First-principles data

## SiSeS (space group P2<sub>1</sub>/c, no. 14), F<sub>S</sub> center
r2SCAN+rVV10 with HSE06 band edges results
emission width at 300 K (electron capture at charge +1): 0.63 eV

## 6H-carborundum, V<sub>Si</sub> center, 2b site (1/3, 2/3, 0.17)
HSE06 results
emission width at 300 K (electron capture at charge +2): 0.43 eV

## ordered Ga<sub>0.25</sub>Al<sub>0.75</sub>N (space group Pmn2<sub>1</sub>, no. 31), V<sub>Ga</sub> center
r2SCAN with HSE06 band edges results
emission width at 300 K (electron capture at charge -2): 0.57 eV

## ordered In<sub>1.5</sub>Al<sub>0.5</sub>O<sub>3</sub> (space group R-3, no. 148), Al<sub>In</sub> center
r2SCAN with HSE06 band edges results
remark: further charges may be stable
emission width at 300 K (electron capture at charge +1): 0.66 eV